HgV₂O₆ (Pbcn) by r2SCAN+rVV10 => mean surface energy of the equilibrium shape 0.70 J/m², share of the equilibrium shape on its main form of face 30 %, flatness of the equilibrium shape 1.5, elongation of the equilibrium shape 1.11, sphericity of the equilibrium shape 0.90, formation energy of a 5 nm particle -2.012 eV per atom
CaScBi (I4/mmm) by r2SCAN => mean surface energy of the equilibrium shape 0.61 J/m², share of the equilibrium shape on its main form of face 54 %, flatness of the equilibrium shape 1.6, elongation of the equilibrium shape 1, sphericity of the equilibrium shape 0.87, formation energy of a 5 nm particle -0.674 eV per atom
Y₂ScN₃ (Immm) by r2SCAN => mean surface energy of the equilibrium shape 1.13 J/m², share of the equilibrium shape on its main form of face 67 %, flatness of the equilibrium shape 1.002, elongation of the equilibrium shape 1.01, sphericity of the equilibrium shape 0.81, formation energy of a 5 nm particle -1.832 eV per atom
Ba₂Ca₃Mg₂ (Cmmm) by PBEsol => mean surface energy of the equilibrium shape 0.40 J/m², share of the equilibrium shape on its main form of face 42 %, flatness of the equilibrium shape 1.712, elongation of the equilibrium shape 1, sphericity of the equilibrium shape 0.86, formation energy of a 5 nm particle 0.129 eV per atom
KZr₂Te₆ (Immm) by r2SCAN+rVV10 => mean surface energy of the equilibrium shape 0.36 J/m², share of the equilibrium shape on its main form of face 56 %, flatness of the equilibrium shape 1.085, elongation of the equilibrium shape 2.06, sphericity of the equilibrium shape 0.86, formation energy of a 5 nm particle -0.865 eV per atom
Li₄Sr₃La₅O₁₂ (Pm) by r2SCAN+rVV10 => mean surface energy of the equilibrium shape 1.04 J/m², share of the equilibrium shape on its main form of face 20 %, flatness of the equilibrium shape 1.141, elongation of the equilibrium shape 1.04, sphericity of the equilibrium shape 0.92, formation energy of a 5 nm particle -2.927 eV per atom
Ti3VC4 (Cmmm) by PBEsol => mean surface energy of the equilibrium shape 1.704 J/m², flatness of the equilibrium shape 1, elongation of the equilibrium shape 1.05, sphericity of the equilibrium shape 0.81, formation energy of a 5 nm particle -0.666 eV per atom
La₃Si₄ (Immm) by r2SCAN => mean surface energy of the equilibrium shape 0.819 J/m², share of the equilibrium shape on its main form of face 48 %, flatness of the equilibrium shape 1.1, elongation of the equilibrium shape 1.26, sphericity of the equilibrium shape 0.90, formation energy of a 5 nm particle -0.618 eV per atom
Lu₂ZrO₅ (P-1) by r2SCAN => mean surface energy of the equilibrium shape 1.188 J/m², share of the equilibrium shape on its main form of face 33 %, flatness of the equilibrium shape 1.23, elongation of the equilibrium shape 1.03, sphericity of the equilibrium shape 0.87, formation energy of a 5 nm particle -3.683 eV per atom
CaSi₂O₅ (P-1), face: (2 1 1) by r2SCAN+rVV10 => mean surface energy of the equilibrium shape 1.25 J/m², share of the equilibrium shape on its main form of face 31 %, flatness of the equilibrium shape 1.39, elongation of the equilibrium shape 1.1, sphericity of the equilibrium shape 0.88, formation energy of a 5 nm particle -3.074 eV per atom
ZnGeTeO₆ (P4₂nm) by r2SCAN => mean surface energy of the equilibrium shape 1.21 J/m², flatness of the equilibrium shape 1
Sc₂AsSe (R-3m) by r2SCAN => mean surface energy of the equilibrium shape 0.635 J/m², share of the equilibrium shape on its main form of face 100 %, flatness of the equilibrium shape 1, elongation of the equilibrium shape 1.01, sphericity of the equilibrium shape 0.81, formation energy of a 5 nm particle -1.640 eV per atom
Ti₅Ir (C2/m) by r2SCAN => mean surface energy of the equilibrium shape 2.12 J/m², share of the equilibrium shape on its main form of face 16 %, flatness of the equilibrium shape 1.02, elongation of the equilibrium shape 1.06, sphericity of the equilibrium shape 0.96, formation energy of a 5 nm particle -0.151 eV per atom
Sc₇Ga₂Te₂ (Imm2) by PBEsol => mean surface energy of the equilibrium shape 1.11 J/m², share of the equilibrium shape on its main form of face 30 %, flatness of the equilibrium shape 1.014, elongation of the equilibrium shape 1.3, sphericity of the equilibrium shape 0.95, formation energy of a 5 nm particle -0.555 eV per atom
Ti₅In₂Al (I4/mcm) by r2SCAN+rVV10 => mean surface energy of the equilibrium shape 1.954 J/m², flatness of the equilibrium shape 1.08, elongation of the equilibrium shape 1, sphericity of the equilibrium shape 0.97, formation energy of a 5 nm particle -0.004 eV per atom
Y₄CO₃ (Pm-3m) by r2SCAN => mean surface energy of the equilibrium shape 1.14 J/m², share of the equilibrium shape on its main form of face 82 %, flatness of the equilibrium shape 1, elongation of the equilibrium shape 1, formation energy of a 5 nm particle -2.393 eV per atom
Nb₄GaB (Cmcm) by r2SCAN => mean surface energy of the equilibrium shape 2.27 J/m², share of the equilibrium shape on its main form of face 30 %, flatness of the equilibrium shape 1.112, elongation of the equilibrium shape 1.07, sphericity of the equilibrium shape 0.94, formation energy of a 5 nm particle -0.096 eV per atom
MnIrO₄ (Cmmm) by r2SCAN => mean surface energy of the equilibrium shape 1.51 J/m², share of the equilibrium shape on its main form of face 38 %, flatness of the equilibrium shape 1.496, elongation of the equilibrium shape 1.09, sphericity of the equilibrium shape 0.89, formation energy of a 5 nm particle -1.316 eV per atom
Hf₂Zr₂C₃ (C2/c) by r2SCAN => mean surface energy of the equilibrium shape 2.03 J/m², share of the equilibrium shape on its main form of face 54.9 %, flatness of the equilibrium shape 1.01, elongation of the equilibrium shape 1.04, sphericity of the equilibrium shape 0.85, formation energy of a 5 nm particle -0.703 eV per atom
Ba₃GeCl₂ (C2/m) by r2SCAN+rVV10 => mean surface energy of the equilibrium shape 0.43 J/m², share of the equilibrium shape on its main form of face 36 %, flatness of the equilibrium shape 1.299, elongation of the equilibrium shape 1.03, sphericity of the equilibrium shape 0.90, formation energy of a 5 nm particle -1.685 eV per atom
Co2CuGe2 (Pnma) by r2SCAN => mean surface energy of the equilibrium shape 1.31 J/m², share of the equilibrium shape on its main form of face 31 %, flatness of the equilibrium shape 1.02, elongation of the equilibrium shape 1.207, sphericity of the equilibrium shape 0.95, formation energy of a 5 nm particle 0.177 eV per atom
ZnIn₂SnO₆ (Ibca) by r2SCAN => mean surface energy of the equilibrium shape 1.01 J/m², share of the equilibrium shape on its main form of face 100 %, flatness of the equilibrium shape 1, elongation of the equilibrium shape 1.002, sphericity of the equilibrium shape 0.85, formation energy of a 5 nm particle -1.672 eV per atom
CuAu-ordered CuInSe₂ by r2SCAN+rVV10 => mean surface energy of the equilibrium shape 0.53 J/m², share of the equilibrium shape on its main form of face 52 %, flatness of the equilibrium shape 1.54, elongation of the equilibrium shape 1, sphericity of the equilibrium shape 0.89, formation energy of a 5 nm particle -0.427 eV per atom
Sc₈ZrN₆ (C2/m) by r2SCAN => mean surface energy of the equilibrium shape 1.41 J/m², share of the equilibrium shape on its main form of face 65 %, flatness of the equilibrium shape 1.031, elongation of the equilibrium shape 1.01, sphericity of the equilibrium shape 0.83, formation energy of a 5 nm particle -1.544 eV per atom
HfZr₅N₅ (C2/m) by PBEsol => mean surface energy of the equilibrium shape 1.74 J/m², share of the equilibrium shape on its main form of face 33 %, flatness of the equilibrium shape 1.002, elongation of the equilibrium shape 1, sphericity of the equilibrium shape 0.81, formation energy of a 5 nm particle -1.586 eV per atom
Zr₃Si (P4₂/n) by r2SCAN => mean surface energy of the equilibrium shape 1.91 J/m², share of the equilibrium shape on its main form of face 24 %, flatness of the equilibrium shape 1.03, elongation of the equilibrium shape 1, sphericity of the equilibrium shape 0.97, formation energy of a 5 nm particle -0.292 eV per atom
SnGeO₄ (P-42₁m) by r2SCAN => mean surface energy of the equilibrium shape 1.19 J/m², share of the equilibrium shape on its main form of face 58 %, flatness of the equilibrium shape 1, elongation of the equilibrium shape 1.209, sphericity of the equilibrium shape 0.92, formation energy of a 5 nm particle -1.699 eV per atom
Fe₆CoGe (R-3m) by r2SCAN => mean surface energy of the equilibrium shape 2.30 J/m², flatness of the equilibrium shape 1.01, formation energy of a 5 nm particle 0.132 eV per atom
Y₄N₃ (C2/m) by r2SCAN => mean surface energy of the equilibrium shape 1.087 J/m², share of the equilibrium shape on its main form of face 61 %, flatness of the equilibrium shape 1.04, elongation of the equilibrium shape 1.01, sphericity of the equilibrium shape 0.83, formation energy of a 5 nm particle -1.477 eV per atom
Hg₄TeSeS₂ (I-4) by r2SCAN+rVV10 => mean surface energy of the equilibrium shape 0.31 J/m², share of the equilibrium shape on its main form of face 37 %, flatness of the equilibrium shape 1.226, elongation of the equilibrium shape 1, sphericity of the equilibrium shape 0.94, formation energy of a 5 nm particle -0.118 eV per atom
ZnAlSbTe (Pmn2₁) by r2SCAN+rVV10 => mean surface energy of the equilibrium shape 0.54 J/m², flatness of the equilibrium shape 1.44
Sc₄BiS₂ (Pnma) by r2SCAN => mean surface energy of the equilibrium shape 0.859 J/m², share of the equilibrium shape on its main form of face 37 %, flatness of the equilibrium shape 1.16, elongation of the equilibrium shape 1.05, sphericity of the equilibrium shape 0.92, formation energy of a 5 nm particle -1.303 eV per atom